Formula & Symmetry & Functional & Shear modulus of elasticity [GPa] & Young's modulus (Y) [GPa] \\
\hline
Mg2B3 & R-3m & r²SCAN & 88 & 213 \\
MgZnBe2Te4 & P21 & r2SCAN+rVV10 & 27 & 68 \\
Sr$_{4}$Pd & Cmmm & r2SCAN+rVV10 & 8 & 21 \\
BaPtSb & P$\bar{6}$m2 & r2SCAN+rVV10 & 25 & 68 \\
CsAlGeO$_{4}$ & P2$_{1}$ & r²SCAN & 23 & 60 \\
Hf$_{9}$N$_{8}$Te$_{8}$ & R$\bar{3}$m & r²SCAN & 42 & 110 \\
BiAsO3 & Pna21 & r²SCAN & 20 & 49 \\
Ti9VB2Sb6 & P312 & PBEsol & 91 & 223 \\
TaO2F & P4/mbm & r²SCAN & 56 & 147 \\
SrLu$_{3}$Zr$_{8}$N$_{12}$ & P2/m & r²SCAN & 157 & 382 \\
Nb$_{6}$Si$_{2}$O$_{11}$ & R$\bar{3}$m & r²SCAN & 74 & 190 \\
Sc$_{2}$Pt$_{11}$Bi$_{4}$ & Amm2 & r²SCAN & 36 & 95 \\
Ni8CrGe8Te7O48 & P312 & r2SCAN+U & 82 & 211 \\
Mn4GeS8 & F222 & r²SCAN & 19 & 46 \\
Sc$_{4}$TaC$_{4}$Br & R$\bar{3}$m & r²SCAN & 98 & 240 \\
LiZn$_{3}$InS$_{5}$ & C2 & r2SCAN+rVV10 & 27 & 70 \\